Computed values

| crystal | space group | case | functional | result |
|---|---|---|---|---|
| LaPt$_4$Ni | P$\bar{3}$1m | Ga atom occupying a Pt lattice site (Ga$_\text{Pt}$) (6-fold site), 1 out of 24 | PET-MAD-S 1.6 (machine-learned potential) | substitution energy -0.42 eV |
| SnGe$_7$ | Pm | - | vdW-DF2 | density of states within about 0.4 eV of the Fermi level 0.074 states/eV per atom |
| Na$_5$H$_4$F | R$\bar{3}$m | neutral vacant Na site (Va$_\text{Na}$) (site 3 of 3), periodic cell with 30 atoms | r2SCAN | calculated widest gap near the Fermi level 4.019 eV; calculated gap between filled and empty levels 0.000 eV |
| Hf5VAg4 | Cmmm | - | r2SCAN | mean distance from Hf to its 8 nearest neighbours 2.956 Å |